| crystal | symmetry | system | functional | local magnetic moment of the topmost Mo atoms [μB] |
|---|---|---|---|---|
| cubic strontium molybdenum trioxide (210) | Pm-3m | terminated by a half layer of SrO, with MoO2 beneath | r²SCAN | 0.38 |